WSi2 [I4/mmm], cleavage on the (001) plane, C11b structure, cut between atomic planes 1.32 Å apart, with Si outermost on both sides | DFT-r2SCAN | number of broken bonds per unit area: 58.2 per nm² | longitudinal elastic constant normal to the plane: 586 GPa